compound	space group	case	method	remark	result
CrNiGe	Cmcm	-	LDA	-	DOS within ~0.4 eV of EF 0.659 states/eV per atom; max. atomic spin moment ms 2.595 μ_B
La2RuIrP2O2	P-4m2	neutral Ir monovacancy (V_Ir), 32-atom cell	PBEsol	-	DOS within ~0.4 eV of EF 0.181 states/eV per atom
La2Pd2Pb	P4/mbm	Au at the Pd position (Au_Pd), 1 in 12	HSE06	-	DOS within ~0.4 eV of EF 0.475 states/eV per atom
ordered PtSe1.2Te0.8	P-1	-	HSE06	-	DOS within ~0.4 eV of EF 0.243 states/eV per atom
Ti5SbP2	I4/mcm	Cl at the P position (Cl_P), 12.5% Cl	r2SCAN	-	DOS within ~0.4 eV of EF 0.575 states/eV per atom
SrMg3Cu8	P3m1	Ni at the Cu position (Ni_Cu) (next to 6 Cu, 3 Mg and 3 Sr), 1 in 24	PBEsol	-	DOS within ~0.4 eV of EF 0.370 states/eV per atom
HfWSi	Pnma	Bi at the Si position (Bi_Si), 1 in 8	r2SCAN+rVV10	-	DOS within ~0.4 eV of EF 0.423 states/eV per atom
Y3Au4Si4	Immm	neutral antisite Au on the Si sublattice (Au_Si) (3-fold site), 33-atom cell	BEEF-vdW	-	DOS within ~0.4 eV of EF 0.423 states/eV per atom
Mg2PdZn5	I4/mmm	-	MS1	-	DOS within ~0.4 eV of EF 0.300 states/eV per atom
Pd5Ag2Cu2Sn3	Imm2	-	HSE06	-	DOS within ~0.4 eV of EF 0.296 states/eV per atom
SrGa2Al6	P4/mmm	Si at the Al position (Si_Al) (site 2 of 3), 1 in 24	r2SCAN	-	DOS within ~0.4 eV of EF 0.409 states/eV per atom
LaPt4Zn	F-43m	-	r2SCAN+rVV10	-	DOS within ~0.4 eV of EF 0.371 states/eV per atom
D022 niobium trialuminide	-	Sb at the Al position (Sb_Al) (site 1 of 2), 1 in 27	PBEsol	-	DOS within ~0.4 eV of EF 0.257 states/eV per atom
TiIr2In	I4/mmm	Hf substituting for Ti, 20% Hf	vdW-DF-cx	-	DOS within ~0.4 eV of EF 0.304 states/eV per atom
Zr2Ti3RuN6	C2/m	-	PBEsol	-	DOS within ~0.4 eV of EF 0.593 states/eV per atom
Ba2ScSnO6	Fm-3m	neutral Sn self-interstitial (Sn_i), 30-atom cell	PBEsol	-	DOS within ~0.4 eV of EF 0.059 states/eV per atom
Zr3SSe4Te	P3m1	As at the S position (As_S), 1 in 4	HISS	doubtful: the average over energy may be far from the value at the Fermi level itself, and can even change the other way	DOS within ~0.4 eV of EF 0.069 states/eV per atom
Ta6VC7	R-3m	Nb at the Ta position (Nb_Ta) (site 3 of 3), 4.17% Nb	r2SCAN+SOC	doubtful: the cells may differ in a second way, such as a distortion that only some of them made, so their differences needn't come from the stated change	DOS within ~0.4 eV of EF 0.336 states/eV per atom
B2 RhIn	-	Ni at the Rh position (Ni_Rh), 25% Ni	MS2	-	DOS within ~0.4 eV of EF 0.558 states/eV per atom
SrCuGe	P-6m2	-	v2-sregTM	doubtful	DOS within ~0.4 eV of EF 0.550 states/eV per atom
LaAu4Ag2	I4/mmm	Pb substituting for Ag, 25% Pb	HSE06	-	DOS within ~0.4 eV of EF 0.347 states/eV per atom
CaAu6Zn6	P6/mmm	neutral antisite Au on the Zn sublattice (Au_Zn), 39-atom cell	PBEsol	-	DOS within ~0.4 eV of EF 0.325 states/eV per atom
Ba4Li3AgCu4As8	I-42m	-	r2SCAN+SOC	-	DOS within ~0.4 eV of EF 0.377 states/eV per atom
CoAuSn6	R-3	Al at the Co position (Al_Co), 1 in 4	HSE06	-	DOS within ~0.4 eV of EF 0.357 states/eV per atom
Co3Pd2Ni3	P3m1	Ag at the Ni position (Ag_Ni) (site 3 of 3), 16.7% Ag	HISS	doubtful: the cells may be in different spin or electronic states, so their differences needn't come from the stated change	DOS within ~0.4 eV of EF 0.287 states/eV per atom; spin polarization near EF -24.14 %; net spin magnetization integrated over the cell 17.09 μ_B; max. atomic spin moment ms 2.260 μ_B
ZrTa2AlC2	P6_3/mmc	neutral H interstitial defect (H_i), 48-atom cell	HSE06	doubtful: the average over energy may be far from the value at the Fermi level itself, and can even change the other way	DOS within ~0.4 eV of EF 0.231 states/eV per atom
CoAlSi	P2_1/m	neutral antisite Si on the Co sublattice (Si_Co), 36-atom cell	HSE06	-	DOS within ~0.4 eV of EF 0.300 states/eV per atom
anti-CdI2-type dititanium monoxide	P-3m1	N at the O position (N_O), 11.1% N	r2SCAN+rVV10	doubtful: the average over energy may be far from the value at the Fermi level itself, and can even change the other way	DOS within ~0.4 eV of EF 0.359 states/eV per atom
Pt3SeTe5	P31m	neutral Te vacancy (site 2 of 2), 27-atom cell	HSE06	-	DOS within ~0.4 eV of EF 0.263 states/eV per atom
La3Sn4Bi	I4/mcm	Pb at the Sn position (Pb_Sn), 1 in 16	r2SCAN	-	DOS within ~0.4 eV of EF 0.530 states/eV per atom
Zr2MoRh	P4/mmm	W at the Mo position (W_Mo), 1 in 8	r2SCAN	-	DOS within ~0.4 eV of EF 0.766 states/eV per atom
AuCuSn2	P3m1	In substituting for Sn (site 4 of 8), 1 in 24	r2SCAN	-	DOS within ~0.4 eV of EF 0.324 states/eV per atom